[HSE06 on r2SCAN geometries] a-InGaZnO₄ (low density, 5.24 g/cc), O atom (of a hydroxyl; neighbours Zn at 1.99 Å (which has 4 O), In at 2.19 Å (4 O); H at 0.968 Å; 0.97 Å from the defect) at interstitial H (charge -1; as a hydroxyl; nearest metals In at 2.6 Å, Zn at 2.6 Å, Ga at 3.0 Å, Ga at 3.0 Å and Ga at 3.1 Å) (remark: such values missed their lab check; a learned potential made the glass; metals trap two of the electrons, and in HSE06 such forms are almost never as stable as charge +1): NQCC C_Q for ¹⁷O = -6.54 MHz, quadrupolar asymmetry parameter ηQ = 0.64
[HSE06 on r2SCAN geometries] amorphous indium gallium zinc oxide with an atomic ratio of In:Ga:Zn = 2:2:1, O atom (bonded to 2 Ga and 1 Zn; 3.84 Å from the defect) at interstitial H (charge +1; as a hydroxyl; nearest metals Ga at 2.4 Å, In at 2.6 Å, In at 2.7 Å, In at 3.0 Å and Ga at 3.3 Å) (remark: such values missed their lab check; a learned potential made the glass; includes a lasting rearrangement of the glass): NQCC C_Q for ¹⁷O = 5.65 MHz
[r²SCAN] amorphous In-Ga-Zn oxide (In:Ga:Zn = 4:2:3), O atom (bonded to 1 In and 2 Ga; 3.26 Å from the defect) at an O vacancy (charge +2; the missing O was bonded to 1 Ga and 2 Zn; nearest metals Zn at 2.0 Å, Ga at 2.1 Å, Zn at 2.3 Å, In at 3.5 Å and Ga at 3.6 Å) (remark: such values missed their lab check; a learned potential made the glass): NQCC C_Q for ¹⁷O = 4.28 MHz, quadrupolar asymmetry parameter ηQ = 0.15
[LAK on r2SCAN geometries] amorphous In-Ga-Zn oxide (In:Ga:Zn = 2:1:1), O atom (bonded to 4 In; 2.78 Å from the defect) at interstitial H (charge +1; as a hydroxyl; nearest metals Zn at 2.5 Å, In at 2.5 Å, In at 2.6 Å, Ga at 2.7 Å and In at 3.1 Å) (remark: such values missed their lab check; a learned potential made the glass): NQCC C_Q for ¹⁷O = -1.92 MHz